Simulation summary

tetragonal TaSc4Ge3 (I4/mcm, #140)
functional: PBEsol
density: 6.52 g/cm³
energy above competing phases: 23 meV/atom
states at Fermi level: 0.76 per eV per atom

Rb11SbTe4 (I4/m)
functional: r2SCAN+rVV10
density: 3.38 g/cm³
energy above competing phases: 1 meV/atom
cohesive energy: 2.39 eV/atom

monoclinic Ga7Se10 (C2, #5)
functional: r2SCAN+rVV10
density: 4.77 g/cm³
energy above competing phases: 34 meV/atom
cohesive energy: 3.50 eV/atom

hexagonal Ru3Zr2Si (P63/mmc, #194)
functional: PBEsol
density: 9.10 g/cm³
energy above competing phases: 88 meV/atom
states at Fermi level: 0.69 per eV per atom